Computed values

At the HSE06 level, a pair made of substitutional calcium on the gallium site and substitutional manganese on the gallium site in gallium(III) nitride (charge +1, spin 1, about Cs symmetry, nucleus: Ga with 4 N at 1.93 to 2.07 Å, 3.17 Å from the atom with the most spin) shows a ⁶⁹Ga quadrupole coupling constant of 29.9 MHz, a η of 0.03, a Voronoi spin population of the atom of 0.007 electrons, a s contribution to the site's PAW-sphere spin magnetisation of 0.003 electrons and an integrated p spin density inside the atomic PAW sphere of 0.005 electrons.